Calculated properties

Calculations on a layer of Rh3Ag on the (111) face of rhodium (strain +2%, temperature 150 °C) with our DFT code (PBE) yield a d-band center ε_d of -1.74 eV, an energy change of the most favourable swap with the second atomic layer of 0.76 eV, an E_ads(CO) of -2.07 eV and a wavenumber of the C–O stretching vibration of CO adsorbed atop of 2013 cm-1. With VASP (PBEsol with hybrid band edges), we obtain for beryllium-doped BAs with a dopant concentration of 10^18.78 cm⁻³, annealed at 700 °C after growth at 900 °C, an anion share of 0.5 and a hydrogen partial pressure of 10^−1 bar a base-10 logarithm of the hole concentration per cm³ of 18.78, a log10 of the solid solubility limit in atoms/cm³ of 19.22 and a supersaturation of the dopant of -0.208 eV. With r²SCAN, we obtain for PtAl12 (Cmmm, #65) a formation energy from the elements of -0.18 eV atom⁻¹. With r²SCAN, we obtain for BaNd2CoS5 (I4/mcm) a ρ_calc of 5.10 g cm⁻³ and an energy above the lowest-energy combination of other phases of 7 meV/atom. Calculations on gallium-doped Ge–30% Si alloy grown at 700 °C with a dopant concentration of 10^19.15 cm⁻³ with VASP (PBEsol with hybrid band edges) yield a base-10 logarithm of the hole concentration per cm³ of 19.15 and an acceptor binding energy of 0.0186 eV. With r²SCAN, we obtain for Zn3H4Te3 (R-3c) a formation energy from the elements of -0.24 eV atom⁻¹. With PBEsol, we obtain for AlGaIn2As2Sb2 under −1.2% strain an energy relative to the constituent binaries of 75.2 meV/atom. With our DFT code (PBEsol), we obtain for Si: the Si(001) surface with 1 N and 3 H added, structure 5633ed an energy referenced to the starting point of -1.29 eV. Calculations on Ru2BeSi (Fm-3m, #225) with r²SCAN yield a net magnetization of 0.00 μB/atom. Calculations on Au3I2Cl (Cmme, #67) with r²SCAN+rVV10 yield a ρ_calc of 8.24 g cm⁻³, an energy above the lowest-energy combination of other phases of 11 meV/atom and an energy of cohesion of 2.73 eV atom⁻¹. Calculations on F–Si–O–Si–Br dimers at −1% strain with r²SCAN ΔSCF with a full core hole yield a core-level shift (CLS) of O 1s of -0.83 eV and a ΔE_B(Si 2p) of the left atom of 1.65 eV. Calculations on the BaW2P2(001) surface (I4/mmm, #139) (differently terminated) with PBE yield a surface energy of 1.00 J m-2. Calculations on Hf3PbB (Pm-3m, #221) (compare: mixture) with BEEF-vdW yield a BEEF-vdW formation energy of -0.206 eV atom⁻¹, a standard deviation σ_BEEF of the formation energy E_f of 0.120 eV atom⁻¹, an ensemble spread of the energy of decomposition into competing phases of 30 meV/atom and an ensemble fraction with E < E(competing-phase mixture) of 0.0 %. With a learned potential, on slabs that it relaxed and DFT didn't, we obtain for ErBiO3 (Pnma, #62) an average surface energy of the equilibrium crystal shape from slabs relaxed with a machine-learned potential rather than DFT of 0.73 J m-2, a surface area share of the dominant form in the equilibrium morphology (slabs relaxed by ML potential, not DFT) of 42 %, a flatness of the equilibrium crystal shape from slabs relaxed with a machine-learning potential rather than DFT of 1.84, an elongation of the equilibrium crystal shape from slabs relaxed with a machine-learned potential rather than DFT of 1.2 and an ECS sphericity from MLFF-relaxed slabs without DFT relaxation of 0.85. With a hydrogen-like model (on r²SCAN+rVV10's band mass), we obtain for a Be_{B} center in BPSe2S2 (P-4, #81) (remark: a hydrogen-like estimate) a dopant acceptor level above the VBM of 0.11 eV and a distance of the deepest charge transition level from the closer band edge of 0.11 eV. With r²SCAN+rVV10, we obtain for TiNbSe4 (Cm) a ρ_calc of 5.66 g cm⁻³, an energy above the lowest-energy combination of other phases of 87 meV/atom, an energy of cohesion of 4.82 eV atom⁻¹ and a density of states at the Fermi level of 0.20 per eV per atom.